First-principles data

compound  symmetry  case  theory  ionization energy [eV]
trigonal Mg2Cd2Se3Te (11-20)  P3m1  11.0 Å thin film  DFT-PBE  5.76
rhombohedral K4BePAs (11-20)  R3m  11.3 Å thin film  DFT (LDA)  2.41
GeSiO4  P21/c  (010) surface, 4.4 Å film  DFT-PBE  8.65
rhombohedral BeZn3S3Se (11-20)  R3m  5.6 Å thin film  DFT (LDA)  6.14
In4GaPAs4  I-4m2  (100) surface, 8.4 Å film  DFT (LDA)  5.10
Ge4H  -  nanosheet  DFT (LDA)  4.55
trigonal Ga2AlSb3 (11-20)  P3m1  8.8 Å thin film  DFT-PBE  4.64
KCl  -  (110) film, about 11 Å thick, with Ag for the outermost K  DFT-PBE  7.03